DFT results

Within r2SCAN, Zr3GeO8 [No. 121] (applied [001]–[110] shear of +2.25%) is found to have a min. optical phonon freq. at Γ (imag. as negative) of 133.6 cm⁻¹, a relative permittivity εr (electronic contribution, averaged over directions) of 4.781 and a long-wavelength index of refraction (isotropic average) of 2.187.

Within PBEsol, BeCdGeS2O2 [No. 5] is found to have an isotropic aggregate VP of 5.096 km/s, a shear sound speed (polycrystalline) of 2.799 km/s and a θD from the mean sound velocity of 371.1 K.

Within HSE06, Mo4SnPN2 [No. 187] is found to have a stiffness matrix element C33 of 327.1 GPa, a stiffness matrix element C44 of 72.71 GPa, a νH of 0.331, an isotropic aggregate VP of 6.132 km/s, a shear sound speed (polycrystalline) of 3.084 km/s and a θD from the mean sound velocity of 430.2 K.

SrCaI4 [P2/m] (+2% biaxial strain in the (100) plane, other dimensions held) was studied in rVV10 (remark: without LO-TO splitting), where its highest optical phonon frequency at Γ equals 180 cm⁻¹.

BaBeSbH [No. 156] was studied in PBEsol, where its θD from the mean sound velocity equals 321.9 K.

Within PBEsol, ZrPd5As [No. 123] is found to have a heat of formation of -0.7 eV per atom.

Within r²SCAN+D3(BJ), Y2H2SeS3 [No. 6] (+0.75% axial strain in the [010] direction) is found to have an a-axis length of 5.501 Å, a b-axis length of 4.083 Å, a c of 7.839 Å, a mass density of 3.348 g/cm³, a nearest-neighbor distance averaged over all atoms of 2.049 Å and a minimum first-shell distance around Se of 2.751 Å.

Cd2Be4S5Se [No. 160] was studied in r²SCAN+D3(BJ), where its effective mass of electrons equals 0.40 m₀.